Q: What does r2SCAN+rVV10 give for P21/c Sr2B2O5(100) on Fm-3m CaF2(110), fit 2?
A: The work of separation is 0.913 J/m², the shortest distance across is 2.28 Å and the interface dipole is 0.290 eV.